At the rSCAN level, AlBa2GeP (P21/m, monoclinic) (remark: doubtful: it includes the strain energy of another functional's geometry) shows a ΔHf of -0.85 eV/atom.
According to r2SCAN, AlInO3 (R3c, rhombohedral) has a ΔHf of -2.56 eV/atom.
At the WC level, Sc5YSiSe3S2 (Cm, monoclinic) (remark: doubtful: it includes the strain energy of another functional's geometry) shows a ΔHf of -1.70 eV/atom.
At the HSE06 level, Ir4Fe (C2/m, monoclinic) (remark: doubtful: it includes the strain energy of another functional's geometry) shows a ΔHf of -0.12 eV/atom.
According to PBEsol, AlZr2La (Cmcm, orthorhombic) has a ΔHf of -0.14 eV/atom.
At the PBEsol level, NiAu5In4 (C2/m) shows a ΔHf of -0.16 eV/atom.
At the r2SCAN level, Hf2CBi (P63/mmc, hexagonal) shows a ΔHf of -0.69 eV/atom.
According to OFR2, Co2RuW2Si4 (P3m1, trigonal) has a ΔHf of -0.24 eV/atom.
At the SG4 level, Ga3In3P2As4 (P3m1, trigonal) shows a ΔHf of -0.19 eV/atom.
According to PBEsol, AgAcTeO6 (P312, trigonal) (remark: doubtful: the cells may be in different spin or electronic states, so their differences needn't come from the stated change) has a ΔHf of -1.52 eV/atom.
According to r²SCAN+rVV10, SiSb2Te4 (R3m) (R3m order with 30% unlike pairs) has a ΔHf of -0.02 eV/atom.
At the LDA level, Co2Ir (Fd-3m, cubic) shows a ΔHf of 0.17 eV/atom.
At the SevenNet-l3i5 (machine-learned potential) level, Co2La2Mg (Cmmm, orthorhombic) shows a ΔHf of -0.15 eV/atom.
According to LDA, PdV3N (Pm-3m, cubic) has a ΔHf of -0.80 eV/atom.
According to PET-OMat-S (machine-learned potential), Hf7Mo (I4/mmm) has a ΔHf of 0.13 eV/atom.
At the optB88-vdW level, CuZr3 (Pm-3m, cubic) shows a ΔHf of 0.01 eV/atom.